First-principles data

PBEsol run on CoNiCu (C2/m, monoclinic), (100) face, 18.3 Å film finished: magnetic moment = 0.8 μB/atom